Al3Ni2 (space group P-3m1, no. 164), 0.2 at.% Ni-rich by PBEsol + dilute-defect thermodynamics (remark: the same calculation in r2SCAN missed its lab check on diffusion in compounds) -> effective activation energy for Al-vacancy-mediated diffusion in the basal plane at 300 °C (formation + migration) 3.18 eV, effective activation energy for Ni-vacancy-mediated diffusion in the basal plane at 300 °C (formation + migration) 3.64 eV, E_a,eff(Ni_i, basal, 300 °C), formation + migration 2.48 eV
AlZr (space group Cmcm, no. 63), 0.2 at.% Al-rich by RPBE + dilute-defect thermodynamics (remark: the same calculation in r2SCAN missed its lab check on diffusion in compounds) -> effective diffusion activation energy along [100] at 300 °C, Al vacancy mechanism, sum of formation and migration energies 4.52 eV, effective diffusion activation energy along [100] at 300 °C, Zr vacancy mechanism, sum of formation and migration energies 3.58 eV, apparent a-axis diffusion activation energy at 300 °C, Al antisite–vacancy complex mechanism, formation plus migration 3.41 eV, apparent a-axis diffusion activation energy at 300 °C, Zr antisite–vacancy complex mechanism, formation plus migration 6.30 eV, effective diffusion activation energy E_a at 300 °C, Al self-interstitial mechanism, a direction, sum of formation and migration energies 2.34 eV, effective diffusion activation energy E_a at 300 °C, Zr self-interstitial mechanism, a direction, sum of formation and migration energies 5.11 eV
AuAl (space group P21/m), 0.2 at.% excess Al, cell with β = 92° by PBEsol + dilute-defect thermodynamics (remark: the same calculation in r2SCAN missed its lab check on diffusion in compounds) -> effective activation energy at 300 °C of diffusion by the Al vacancy, formation plus migration (across (001)) 2.35 eV, effective activation energy at 300 °C of diffusion by the Au interstitial, formation plus migration (across (001)) 3.16 eV
ScAl2 (space group Fd-3m, no. 227), 0.2 at.% Sc-rich by r²SCAN + dilute-defect thermodynamics (remark: this method missed its lab check on diffusion in compounds) -> effective diffusion activation energy at 300 °C, Al-site vacancy mechanism, E_f + E_m 1.70 eV, effective diffusion activation energy at 300 °C, Sc-site vacancy mechanism, E_f + E_m 4.00 eV, apparent diffusion activation energy at 300 °C, Al antisite–vacancy complex mechanism, formation plus migration 7.58 eV, apparent diffusion activation energy at 300 °C, Sc antisite–vacancy complex mechanism, formation plus migration 1.74 eV, total effective activation energy for diffusion by vacancy pairs (divacancies) at 300 °C, formation plus migration 4.76 eV
MoAl5 (space group R-3c, no. 167), 0.2 at.% Mo-rich by PBEsol + dilute-defect thermodynamics (remark: the same calculation in r2SCAN missed its lab check on diffusion in compounds) -> effective activation energy for Al-vacancy-mediated diffusion in the basal plane at 300 °C (formation + migration) 1.00 eV, effective activation energy for diffusion in the basal plane via the Al antisite-vacancy pair at 300 °C (formation + migration) 9.82 eV, effective activation energy for diffusion in the basal plane via the Mo antisite-vacancy pair at 300 °C (formation + migration) 2.11 eV, E_a,eff(Al_i, basal, 300 °C), formation + migration 5.11 eV
YAl3 (space group P6_3/mmc, no. 194), 0.2 at.% Al-rich by r²SCAN + dilute-defect thermodynamics (remark: this method missed its lab check on diffusion in compounds) -> effective activation energy for Al-vacancy-mediated diffusion in the basal plane at 300 °C (formation + migration) 4.14 eV, effective activation energy for diffusion in the basal plane via the Al antisite-vacancy pair at 300 °C (formation + migration) 3.67 eV, effective activation energy for diffusion in the basal plane via the Y antisite-vacancy pair at 300 °C (formation + migration) 8.22 eV, E_a,eff(Al_i, basal, 300 °C), formation + migration 3.07 eV
ScAl3 (space group Pm-3m, no. 221), 0.2 at.% Al-rich by r²SCAN + dilute-defect thermodynamics (remark: this method missed its lab check on diffusion in compounds) -> effective diffusion activation energy at 300 °C, Al-site vacancy mechanism, E_f + E_m 2.74 eV, apparent diffusion activation energy at 300 °C, Al antisite–vacancy complex mechanism, formation plus migration 3.70 eV, apparent diffusion activation energy at 300 °C, Sc antisite–vacancy complex mechanism, formation plus migration 6.27 eV, E_a = E_f + E_m for diffusion by the Sc interstitial mechanism at 300 °C, effective value 6.34 eV
Al4Ca (space group I4/mmm), 0.2 at.% excess Al by PBEsol + dilute-defect thermodynamics (remark: the same calculation in r2SCAN missed its lab check on diffusion in compounds) -> E_a,eff for V_Al-mediated diffusion along [001] at 300 °C (formation + migration) 0.74 eV, effective activation energy for diffusion along c via the Ca antisite-vacancy pair at 300 °C (formation + migration) 4.94 eV, c-axis effective activation energy for diffusion mediated by Al interstitials at 300 °C, E_f + E_m 2.18 eV
LaAl2 (space group Fd-3m, no. 227), 0.2 at.% Al-rich by r²SCAN + dilute-defect thermodynamics (remark: this method missed its lab check on diffusion in compounds) -> effective diffusion activation energy at 300 °C, Al-site vacancy mechanism, E_f + E_m 2.88 eV, effective diffusion activation energy at 300 °C, La-site vacancy mechanism, E_f + E_m 0.87 eV, apparent diffusion activation energy at 300 °C, Al antisite–vacancy complex mechanism, formation plus migration 1.71 eV, apparent diffusion activation energy at 300 °C, La antisite–vacancy complex mechanism, formation plus migration 6.70 eV, total effective activation energy for diffusion by vacancy pairs (divacancies) at 300 °C, formation plus migration 2.81 eV, E_a = E_f + E_m for diffusion by the Al interstitial mechanism at 300 °C, effective value 2.43 eV
Ni5Al3 (space group Cmmm), 0.2 at.% excess Al, with the a axis shorter than b by RPBE + dilute-defect thermodynamics (remark: the same calculation in r2SCAN missed its lab check on diffusion in compounds) -> Q_eff for Al vacancy-mediated diffusion, ∥ b, 300 °C (E_f + E_m) 3.53 eV, Q_eff for Ni vacancy-mediated diffusion, ∥ b, 300 °C (E_f + E_m) 1.98 eV, effective activation energy for diffusion via Ni interstitials along the b axis at 300 °C (formation + migration) 3.91 eV
Al3Nb (space group I4/mmm), 0.2 at.% excess Al, D022 structure by RPBE + dilute-defect thermodynamics (remark: the same calculation in r2SCAN missed its lab check on diffusion in compounds) -> E_a,eff for V_Al-mediated diffusion along [001] at 300 °C (formation + migration) 3.46 eV, effective activation energy for diffusion along c via the Al antisite-vacancy pair at 300 °C (formation + migration) 5.60 eV, effective activation energy for diffusion along c via the Nb antisite-vacancy pair at 300 °C (formation + migration) 7.28 eV, c-axis effective activation energy for diffusion mediated by Al interstitials at 300 °C, E_f + E_m 4.63 eV
AlZr3 (space group Pm-3m, no. 221), 0.2 at.% Zr-rich by r²SCAN + dilute-defect thermodynamics (remark: this method missed its lab check on diffusion in compounds) -> effective diffusion activation energy at 300 °C, Al-site vacancy mechanism, E_f + E_m 4.00 eV, effective diffusion activation energy at 300 °C, Zr-site vacancy mechanism, E_f + E_m 3.42 eV, apparent diffusion activation energy at 300 °C, Al antisite–vacancy complex mechanism, formation plus migration 5.00 eV, E_a = E_f + E_m for diffusion by the Al interstitial mechanism at 300 °C, effective value 4.62 eV, E_a = E_f + E_m for diffusion by the Zr interstitial mechanism at 300 °C, effective value 4.71 eV
VAl3 (space group I4/mmm, no. 139), TiAl3-type (D0_22), 0.2 at.% V-rich by PBEsol + dilute-defect thermodynamics (remark: the same calculation in r2SCAN missed its lab check on diffusion in compounds) -> effective activation energy for Al-vacancy-mediated diffusion in the basal plane at 300 °C (formation + migration) 2.17 eV, effective activation energy for V-vacancy-mediated diffusion in the basal plane at 300 °C (formation + migration) 5.92 eV, effective activation energy for diffusion in the basal plane via the V antisite-vacancy pair at 300 °C (formation + migration) 2.30 eV, E_a,eff(Al_i, basal, 300 °C), formation + migration 6.08 eV
AlMo3 (space group Pm-3n, no. 223), 0.2 at.% Mo-rich by PBEsol + dilute-defect thermodynamics (remark: the same calculation in r2SCAN missed its lab check on diffusion in compounds) -> effective diffusion activation energy at 300 °C, Al-site vacancy mechanism, E_f + E_m 6.21 eV, effective diffusion activation energy at 300 °C, Mo-site vacancy mechanism, E_f + E_m 5.14 eV, apparent diffusion activation energy at 300 °C, Al antisite–vacancy complex mechanism, formation plus migration 8.89 eV, apparent diffusion activation energy at 300 °C, Mo antisite–vacancy complex mechanism, formation plus migration 5.87 eV, E_a = E_f + E_m for diffusion by the Al interstitial mechanism at 300 °C, effective value 8.27 eV, E_a = E_f + E_m for diffusion by the Mo interstitial mechanism at 300 °C, effective value 7.60 eV
AlCu3 (space group Pmmn, no. 59), 0.2 at.% Cu excess, a < b by RPBE + dilute-defect thermodynamics (remark: the same calculation in r2SCAN missed its lab check on diffusion in compounds) -> effective diffusion activation energy along [100] at 300 °C, Al vacancy mechanism, sum of formation and migration energies 1.93 eV, effective diffusion activation energy along [100] at 300 °C, Cu vacancy mechanism, sum of formation and migration energies 1.68 eV, apparent a-axis diffusion activation energy at 300 °C, Cu antisite–vacancy complex mechanism, formation plus migration 1.82 eV, effective diffusion activation energy E_a at 300 °C, Cu self-interstitial mechanism, a direction, sum of formation and migration energies 2.84 eV
Al3Ru2 (space group I4/mmm, no. 139), 0.2 at.% Al-rich by RPBE + dilute-defect thermodynamics (remark: the same calculation in r2SCAN missed its lab check on diffusion in compounds; uses lower magnetic states in which it wasn't relaxed) -> effective activation energy for Al-vacancy-mediated diffusion in the basal plane at 300 °C (formation + migration) 3.49 eV, effective activation energy for Ru-vacancy-mediated diffusion in the basal plane at 300 °C (formation + migration) 3.11 eV, effective activation energy for diffusion in the basal plane via the Al antisite-vacancy pair at 300 °C (formation + migration) 2.75 eV, effective activation energy for diffusion in the basal plane via the Ru antisite-vacancy pair at 300 °C (formation + migration) 6.68 eV, effective activation energy for divacancy-mediated diffusion in the basal plane at 300 °C (formation + migration) 4.39 eV, E_a,eff(Al_i, basal, 300 °C), formation + migration 4.13 eV
Al2Cu (space group I4/mcm, no. 140), 0.2 at.% Cu-rich by PBEsol + dilute-defect thermodynamics (remark: the same calculation in r2SCAN missed its lab check on diffusion in compounds) -> effective activation energy for Al-vacancy-mediated diffusion in the basal plane at 300 °C (formation + migration) 1.67 eV, effective activation energy for Cu-vacancy-mediated diffusion in the basal plane at 300 °C (formation + migration) 2.71 eV, effective activation energy for diffusion in the basal plane via the Al antisite-vacancy pair at 300 °C (formation + migration) 4.12 eV, E_a,eff(Al_i, basal, 300 °C), formation + migration 2.60 eV, E_a,eff(Cu_i, basal, 300 °C), formation + migration 2.00 eV
AlRu (space group Pm-3m, no. 221), 0.2 at.% Ru-rich by RPBE + dilute-defect thermodynamics (remark: the same calculation in r2SCAN missed its lab check on diffusion in compounds; uses lower magnetic states in which it wasn't relaxed) -> effective diffusion activation energy at 300 °C, Al-site vacancy mechanism, E_f + E_m 4.38 eV, effective diffusion activation energy at 300 °C, Ru-site vacancy mechanism, E_f + E_m 3.90 eV, apparent diffusion activation energy at 300 °C, Al antisite–vacancy complex mechanism, formation plus migration 6.08 eV, apparent diffusion activation energy at 300 °C, Ru antisite–vacancy complex mechanism, formation plus migration 3.82 eV, E_a = E_f + E_m for diffusion by the Ru interstitial mechanism at 300 °C, effective value 4.56 eV
ZrAl3 (space group I4/mmm, no. 139), D0_23 structure, 0.2 at.% excess Al by r²SCAN + dilute-defect thermodynamics (remark: this method missed its lab check on diffusion in compounds) -> effective activation energy for Al-vacancy-mediated diffusion in the basal plane at 300 °C (formation + migration) 3.10 eV, effective activation energy for Zr-vacancy-mediated diffusion in the basal plane at 300 °C (formation + migration) 3.68 eV, effective activation energy for diffusion in the basal plane via the Zr antisite-vacancy pair at 300 °C (formation + migration) 7.04 eV, E_a,eff(Al_i, basal, 300 °C), formation + migration 2.37 eV, E_a,eff(Zr_i, basal, 300 °C), formation + migration 7.19 eV
Al2Au (space group Fm-3m, no. 225), 0.2 at.% Al-rich by r²SCAN + dilute-defect thermodynamics (remark: this method missed its lab check on diffusion in compounds) -> effective diffusion activation energy at 300 °C, Al-site vacancy mechanism, E_f + E_m 3.13 eV, effective diffusion activation energy at 300 °C, Au-site vacancy mechanism, E_f + E_m 3.17 eV, apparent diffusion activation energy at 300 °C, Al antisite–vacancy complex mechanism, formation plus migration 2.72 eV, apparent diffusion activation energy at 300 °C, Au antisite–vacancy complex mechanism, formation plus migration 5.73 eV, E_a = E_f + E_m for diffusion by the Al interstitial mechanism at 300 °C, effective value 2.27 eV, E_a = E_f + E_m for diffusion by the Au interstitial mechanism at 300 °C, effective value 3.82 eV
Zr4Al3 (space group P6/mmm), 0.2 at.% excess Zr by PBEsol + dilute-defect thermodynamics (remark: the same calculation in r2SCAN missed its lab check on diffusion in compounds) -> effective activation energy for Al-vacancy-mediated diffusion in the basal plane at 300 °C (formation + migration) 2.28 eV, effective activation energy for diffusion in the basal plane via the Zr antisite-vacancy pair at 300 °C (formation + migration) 2.34 eV, effective activation energy for divacancy-mediated diffusion in the basal plane at 300 °C (formation + migration) 5.37 eV
Al5W (space group P6322), 0.2 at.% excess W by RPBE + dilute-defect thermodynamics (remark: the same calculation in r2SCAN missed its lab check on diffusion in compounds) -> E_a,eff for V_Al-mediated diffusion along [001] at 300 °C (formation + migration) 1.71 eV, effective activation energy for diffusion along c via the Al antisite-vacancy pair at 300 °C (formation + migration) 10.13 eV, c-axis effective activation energy for diffusion mediated by Al interstitials at 300 °C, E_f + E_m 4.68 eV
AlCu (space group C2/m, no. 12), 0.2 at.% Cu-rich, unit cell with β = 125° by RPBE + dilute-defect thermodynamics (remark: the same calculation in r2SCAN missed its lab check on diffusion in compounds) -> Q_eff for Al vacancy-mediated diffusion, ∥ b, 300 °C (E_f + E_m) 1.29 eV, Q_eff for Cu vacancy-mediated diffusion, ∥ b, 300 °C (E_f + E_m) 1.65 eV, effective activation energy for diffusion via Al interstitials along the b axis at 300 °C (formation + migration) 1.71 eV, effective activation energy for diffusion via Cu interstitials along the b axis at 300 °C (formation + migration) 1.43 eV
Mo3Al8 (space group C2/m, no. 12), 0.2 at.% Mo-rich, unit cell with β = 101° by RPBE + dilute-defect thermodynamics (remark: the same calculation in r2SCAN missed its lab check on diffusion in compounds) -> E_a,eff for V_Al-mediated diffusion along [001] at 300 °C (formation + migration) 2.50 eV, c-axis effective activation energy for diffusion mediated by Al interstitials at 300 °C, E_f + E_m 5.29 eV